{"compound": "Ca5Mg4Y", "space_group": "#123", "system": "(101) surface plane, thickness t = 15.2 Å", "method": "r2SCAN", "mean distance to the nearest neighbour [Å]": 3.431, "distance between the film's outermost nuclei [Å]": 14.75, "shortest distance between two atoms [Å]": 3.305}